DFT results

the gas-phase dissociation Ir(PH3) → Ir + PH3 | B2GP-PLYP-D3(BJ)//ωB97X-D3(BJ) (remark: not checked against measurements; includes a large, rough spin-orbit shift) | ΔE_diss(0 K) 2.32 eV
gas-phase silylation Ti(N(CH3)2)3Cp + SiH4 → Ti(N(CH3)2)3(SiH3) + CpH | r2SCAN-D4//ωB97X-D3(BJ) (remark: not checked against measurements) | enthalpic barrier at 298 K from infinitely separated reactants along the singlet reaction path 215.1 kJ/mol